First-principles data

When HfZrAu4 (space group P4/mmm) (no spin) is calculated with r2SCAN, the enthalpy of formation is -0.61 eV/atom.

When LiTiPtTl (space group F-43m) is calculated with r2SCAN+rVV10, the enthalpy of formation is -0.50 eV/atom.

When monazite-type praseodymium orthovanadate is calculated with r2SCAN+U, the enthalpy of formation is -3.14 eV/atom.

We ran r2SCAN on KCa3N12 (space group P6/mmm) and found that its enthalpy of formation is -0.40 eV/atom.